Hf-Co-Zn compound HfCo6Zn5 (Cmmm), (010) surface, 12.2 Å thick
functional: r²SCAN
theoretical band gap Eg: 0.00 eV

Ti5O2, (001) film, about 8 Å thick, with Zr for the outermost Ti
functional: r²SCAN
theoretical band gap Eg: 0.00 eV

cesium scandium manganese bromide CsScMnBr6 (P312), (11-20) surface, 10.2 Å thick
functional: HSE
theoretical band gap Eg: 3.92 eV

Bi3CuSiSe7 (P63)
functional: HSE
theoretical band gap Eg: 1.93 eV

YPd2Sn, (110) film, about 7 Å thick, with Au for the outermost Pd
functional: HSE
theoretical band gap Eg: 0.00 eV

titanium nitride Ti2N (P-31m)
functional: r²SCAN
theoretical band gap Eg: 0.00 eV

Mg-Sc-Pd-Sn compound MgScPd4Sn2 (R-3m), (11-20) surface, 9.1 Å thick
functional: HSE
theoretical band gap Eg: 0.00 eV

NbNi2Al5 (I4/mmm)
functional: EV93
theoretical band gap Eg: 0.00 eV

beryllium zinc magnesium sulfide BeZnMg6S8 (Amm2)
functional: DFT-LDA
remark: doubtful: the result may owe much to the strain of another method's geometry
theoretical band gap Eg: 3.07 eV

matlockite-type BaFCl (P4/nmm), (100) surface, 10.9 Å thick
functional: r²SCAN
theoretical band gap Eg: 5.66 eV

cobalt iridium platinum silicide Co3IrPt4Si4 (I-42m)
functional: HSE
theoretical band gap Eg: 0.00 eV

scandium gold silicide ScAu2Si (Cmcm)
functional: HSE
theoretical band gap Eg: 0.00 eV

GaBi2 (I4/mmm), (100) surface, 9.3 Å film
functional: HSE12s
theoretical band gap Eg: 0.00 eV

MgPdF6 (R-3), (10-10) surface, 7.2 Å film
functional: SG4
theoretical band gap Eg: 0.00 eV

rubidium sodium selenide RbNaSe (P4/nmm), (100) surface, 9.6 Å thick
functional: HSEsol
theoretical band gap Eg: 2.49 eV

Ta-Pd-Au compound TaPd2Au (Fmmm)
functional: HSE12s
theoretical band gap Eg: 0.00 eV